Calculated properties

r²SCAN gives trigonal Hf3InCN in P-3m1 an optical dielectric constant (real part, 633 nm) of 1.6 and an Im(ε) at 633 nm of 20.
r²SCAN gives tetragonal Y-Mg-In compound YMgIn2 in P4/mmm an optical dielectric constant (real part, 633 nm) of -7.9 and an Im(ε) at 633 nm of 36.
r²SCAN predicts that tetragonal In-Ga-Sn compound InGa2Sn in P4/mmm has an optical dielectric constant (real part, 633 nm) of -45 and an Im(ε) at 633 nm of 21.
r²SCAN predicts that HfZr2Pt9 in P4/mmm has an optical dielectric constant (real part, 633 nm) of 12 and an Im(ε) at 633 nm of 38.
r²SCAN predicts that orthorhombic Mg-Ag-Sn compound MgAg4Sn in Cmmm has an optical dielectric constant (real part, 633 nm) of -12 and an Im(ε) at 633 nm of 19.
r²SCAN gives BaCuAs2 in Fmm2 an optical dielectric constant (real part, 633 nm) of 4.0 and an Im(ε) at 633 nm of 4.1.
r²SCAN gives monoclinic Mo-Rh-Pt compound Mo2Rh5Pt2 in C2/m an optical dielectric constant (real part, 633 nm) of -16 and an Im(ε) at 633 nm of 47.
r²SCAN predicts that Ti5Ru6As in Immm has an optical dielectric constant (real part, 633 nm) of 18 and an Im(ε) at 633 nm of 33.
r²SCAN gives cubic Ta-Nb-Cr-Ru compound TaNbCrRu in F-43m an optical dielectric constant (real part, 633 nm) of -3.3 and an Im(ε) at 633 nm of 50.
r2SCAN+rVV10 predicts that orthorhombic sodium barium oxide NaBa2O in Cmme has an optical dielectric constant (real part, 633 nm) of -2.9 and an Im(ε) at 633 nm of 2.1.
r²SCAN predicts that orthorhombic Sc-Mg compound Sc3Mg in Immm has an optical dielectric constant (real part, 633 nm) of -7.1 and an Im(ε) at 633 nm of 18.
r²SCAN gives tetragonal ordered MgGa0.5Al4.5 in P4/mmm an optical dielectric constant (real part, 633 nm) of -54 and an Im(ε) at 633 nm of 37.
r²SCAN predicts that hexagonal aluminum zirconium nitride AlZr4N3 in P6_3/mmc has an optical dielectric constant (real part, 633 nm) of -5.3 and an Im(ε) at 633 nm of 28.
r²SCAN predicts that trigonal strontium copper aluminum silicide Sr2Cu4AlSi in P-3m1 has an optical dielectric constant (real part, 633 nm) of -8.5 and an Im(ε) at 633 nm of 11.
r²SCAN predicts that orthorhombic Ba-Ag-Ga compound Ba3Ag9Ga2 in Immm has an optical dielectric constant (real part, 633 nm) of -10 and an Im(ε) at 633 nm of 14.
r²SCAN gives orthorhombic Y-Ag-In-Sn compound YAgInSn in Pmmm an optical dielectric constant (real part, 633 nm) of -13 and an Im(ε) at 633 nm of 25.